Computed values

The reaction GaCH3(g) + NH2* → NH(GaH(CH3))* (insertion in a surface bond) at a surface Ga atom on GaN(0001) surface with spectator H adatoms away from the reaction site (H-covered to 0.75 monolayer, next to an H-covered Ga, 1.05 nm² periodic surface cell) was studied in RPBE//r2SCAN+rVV10 (remark: not checked against measurements; a higher saddle may lie on the way; the surface rearranged as it relaxed), where its forward reaction barrier from the adsorbed state equals 2.35 eV, its energy of the transition state above the separated reactants equals 0.26 eV and its E_a,rev equals 1.47 eV. gaseous WBr was studied in PBE0-D3(BJ), where its dipole moment equals 3.19 D, its ε_HOMO equals -5.95 eV, its calculated HOMO-LUMO energy gap equals 3.27 eV, its zero-point correction equals 1.5 kJ mol⁻¹, its standard-state entropy at 298 K equals 278 J/(mol K) and its strongest IR band position (harmonic) equals 258 cm⁻¹. A C atom (bonded to 3 H and C; C-C 1.50 Å) of intact adsorbed acetylacetone (enol) on adsorbate-free Ir(111) (adsorbed at an areal density of 0.98/nm²) was studied in r2SCAN ΔSCF on r2SCAN+rVV10 geometries (remark: its lab check passed, but had no case like this), where its carbon 1s electron binding energy below the Fermi level after calibration against a single experimental peak equals 284.35 eV. cleavage of the Si(SiCl3)Cl2–Cl bond in gas-phase Si2Cl6 was studied in r2SCAN-D4//ωB97X-D3(BJ) (remark: not checked against measurements), where its bond strength (BDE, 0 K) equals 4.48 eV.